First-principles data

When a 2D sheet of HfPtSe<sub>3</sub>Te (Cm) (1 layer) is calculated with r²SCAN+D3(BJ) (remark: doubtful), the ionization energy is 4.70 eV. When Hf<sub>2</sub>CBi(11-20) (P6<sub>3</sub>/mmc) (3.4 Å film) is calculated with AM05, the work function is 4.21 eV. We ran HSE on Lu<sub>2</sub>TlF<sub>7</sub>(100) (Cmmm) (3.4 Å film) and found that its electron affinity is 2.86 eV. When the (100) surface of Ti2RuNiGe2 (Pmn21) (7.6 Å film) is calculated with HSE, the density of states within about 0.2 eV of the Fermi level is 0.457 states/eV per atom.